At the r²SCAN+rVV10 level, La2FeRuGe2 [P-4m2] (1 + 1 superlattice) shows a cell volume per atom of 21.1 Å³/atom. According to GGA-PBEsol, triclinic CoIr2PdSi2Ge2 [P1] (superlattice with 2/2 periodicity) has a cell volume per atom of 14.2 Å³/atom.